DFT results

At the HSE06//r²SCAN+rVV10 level, the removal of one surface atom as AlF3(g) on initially clean AlN(10-10) after adsorption of 8.6 F atoms per nm² (0.93 nm² surface cell) (remark: not checked against measurements; a rebuilt layer, which a real surface needn't reach; an upper bound) shows an E_rem, lowest value among the sites found, any ligands sourced from the surface of 6.33 eV. At the r²SCAN+rVV10 level, the removal of one surface atom as CuH(g) on initially bare Cu(111), after adsorbing 27.3 H per nm² (0.66 nm² cell) (remark: not checked against measurements; a rebuilt layer, which a real surface needn't reach; an upper bound) shows an E_rem, lowest value among the sites found, any ligands sourced from the surface of 3.79 eV. At the r²SCAN+rVV10 level, the removal of one surface atom as SiCl2(g) on mixed H/Cl-terminated Si(110), made from the one-H-per-top-Si-atom surface by replacing 7.2 H per nm² with Cl (1.25 nm² surface cell) (remark: not checked against measurements; an upper bound) shows an E_rem, lowest value among the sites found, any ligands sourced from the surface of 4.13 eV. At the r²SCAN+rVV10 level, the removal of one surface atom as SiF4(g) on F-substituted α-quartz SiO2(0001) (2.8 O nm⁻² removed from the clean siloxane surface, 2 F added per O removed) (1.44 nm² surface cell) (remark: not checked against measurements; a rebuilt layer, which a real surface needn't reach; an upper bound) shows an E_rem, lowest value among the sites found, any ligands sourced from the surface of 1.68 eV. According to RPBE//r²SCAN+rVV10, the removal of one surface atom as SiF4(g) on β-Si3N4(10-10) slab, initially clean, following replacement of nitrogen by fluorine (4.5 N nm⁻², 3 F for each) (1.32 nm² surface cell) (remark: not checked against measurements; a rebuilt layer, which a real surface needn't reach; an upper bound) has an E_rem, lowest value among the sites found, any ligands sourced from the surface of 4.49 eV. At the RPBE//r²SCAN+rVV10 level, the removal of one surface atom as SiBr(g) on Si0.5Ge0.5(100)-(2×1), initially with one H on each dimer atom, in which 1.6 H per nm² have been swapped for Br (1.23 nm² surface cell) (remark: not checked against measurements; an upper bound; one random arrangement of the alloy) shows an E_rem, lowest value among the sites found, any ligands sourced from the surface of 4.93 eV. According to RPBE//r²SCAN+rVV10, the removal of one surface atom as ZrCl4(g) on m-ZrO2(-111), clean before modification, with 6.8 O nm⁻² converted to 2 Cl each (1.33 nm² surface cell) (remark: not checked against measurements; a rebuilt layer, which a real surface needn't reach; an upper bound) has an E_rem, lowest value among the sites found, any ligands sourced from the surface of -0.34 eV. At the r²SCAN+rVV10 level, the removal of one surface atom as GeBr4(g) on Ge(100) slab with Br surface coverage of 9.4 atoms per square nanometre, built from the bare p(2×2) surface with buckled dimers (1.28 nm² surface cell) (remark: not checked against measurements; a rebuilt layer, which a real surface needn't reach; an upper bound) shows an E_rem, lowest value among the sites found, any ligands sourced from the surface of 0.42 eV. According to r²SCAN+rVV10, the removal of one surface atom as Al(g) on I/Al(110) with 1.1 I atoms nm⁻² adsorbed on the originally clean surface (0.90 nm² surface cell) (remark: not checked against measurements; an upper bound) has an E_rem, lowest value among the sites found, any ligands sourced from the surface of 3.86 eV. At the rev-vdW-DF2//r²SCAN+rVV10 level, the removal of one surface atom as HfF4(g) on F-bearing a-HfO2 in a rearranged geometry after 1:2 exchange of O for F at 3.3 O sites/nm² (1.20 nm² surface cell) (remark: not checked against measurements; a rebuilt layer, which a real surface needn't reach; an upper bound; one patch of a glass that a learned potential made; the slab may be too thin) shows an E_rem, lowest value among the sites found, any ligands sourced from the surface of 2.58 eV. According to RPBE//r²SCAN+rVV10, the removal of one surface atom as Ru(g) on bare ruthenium (10-10) facet (0.92 nm² surface cell) (remark: not checked against measurements; an upper bound; its electronic state is in doubt; r2SCAN+rVV10's magnetism here may be an artefact) has an E_rem, lowest value among the sites found, any ligands sourced from the surface of 6.92 eV. According to rev-vdW-DF2//r²SCAN+rVV10, the removal of one surface atom as PtH(g) on H/Pt(111) with 3.7 H atoms nm⁻² adsorbed on the originally clean surface (0.80 nm² surface cell) (remark: not checked against measurements; an upper bound; r2SCAN+rVV10's magnetism here may be an artefact) has an E_rem, lowest value among the sites found, any ligands sourced from the surface of 6.15 eV. According to RPBE//r²SCAN+rVV10, the removal of one surface atom as IrI3(g) on I/Ir(111) with 3.9 I atoms nm⁻² adsorbed on the originally clean surface (0.76 nm² surface cell) (remark: not checked against measurements; an upper bound) has an E_rem, lowest value among the sites found, any ligands sourced from the surface of 6.55 eV. At the r²SCAN+rVV10 level, the removal of one surface atom as NO(g) on initially bare TiN(100), after replacing 5.6 N per nm² by 2 O each (0.71 nm² cell) (remark: not checked against measurements; a rebuilt layer, which a real surface needn't reach; an upper bound) shows an E_rem, lowest value among the sites found, any ligands sourced from the surface of 8.62 eV. At the RPBE//r²SCAN+rVV10 level, the removal of one surface atom as ZnCl2(g) on amorphous InGaZnO4 with OH (rearranged, 6.9 HCl adsorbed per nm²) (1.16 nm² surface cell) (remark: not checked against measurements; a rebuilt layer, which a real surface needn't reach; an upper bound; one patch of a glass that a learned potential made) shows an E_rem, lowest value among the sites found, any ligands sourced from the surface of 0.66 eV. At the HSE06//r²SCAN+rVV10 level, the removal of one surface atom as MoO3(g) on single-layer MoS2 sheet with 2.9 sulfur atoms removed per square nanometer and 2 O put in place of each (1.40 nm² surface cell) (remark: not checked against measurements; a rebuilt layer, which a real surface needn't reach; an upper bound; this coverage is unstable against its neighbours, or a lower structure was missed) shows an E_rem, lowest value among the sites found, any ligands sourced from the surface of 4.68 eV. According to RPBE//r²SCAN+rVV10, the removal of one surface atom as AlF3(g) on F-containing amorphous Al2O3 (restructured, HF uptake of 7.2 molecules nm⁻²) (1.11 nm² surface cell) (remark: not checked against measurements; a rebuilt layer, which a real surface needn't reach; an upper bound; one patch of a glass that a learned potential made) has an E_rem, lowest value among the sites found, any ligands sourced from the surface of 2.19 eV. According to rev-vdW-DF2//r²SCAN+rVV10, the removal of one surface atom as InF3(g) on initially clean InP(110) with 8.2 adsorbed HF molecules per nm² (1.47 nm² surface cell) (remark: not checked against measurements; a rebuilt layer, which a real surface needn't reach; an upper bound) has an E_rem, lowest value among the sites found, any ligands sourced from the surface of 3.38 eV. At the rev-vdW-DF2//r²SCAN+rVV10 level, the removal of one surface atom as H2O(g) on hydroxylated anatase TiO2(001), with 4.7 terminal OH per nm², after adsorbing 1.6 HCl per nm² (1.28 nm² cell) (remark: not checked against measurements; an upper bound) shows an E_rem, lowest value among the sites found, any ligands sourced from the surface of 0.78 eV. At the RPBE//r²SCAN+rVV10 level, the removal of one surface atom as Mo(g) on initially bare Mo(110), after adsorbing 4.8 N per nm² (0.84 nm² cell) (remark: not checked against measurements; an upper bound) shows an E_rem, lowest value among the sites found, any ligands sourced from the surface of 5.99 eV. At the rev-vdW-DF2//r²SCAN+rVV10 level, the removal of one surface atom as Ni(g) on initially clean NiAl(110) after adsorption of 13.0 Cl atoms per nm² (0.92 nm² surface cell) (remark: not checked against measurements; a rebuilt layer, which a real surface needn't reach; an upper bound; r2SCAN+rVV10's magnetism here may be an artefact) shows an E_rem, lowest value among the sites found, any ligands sourced from the surface of 5.18 eV. According to r²SCAN+rVV10, the removal of one surface atom as H2O(g) on initially clean MgO(100) with 11.4 adsorbed HF molecules per nm² (1.41 nm² surface cell) (remark: not checked against measurements; a rebuilt layer, which a real surface needn't reach; an upper bound) has an E_rem, lowest value among the sites found, any ligands sourced from the surface of 4.00 eV.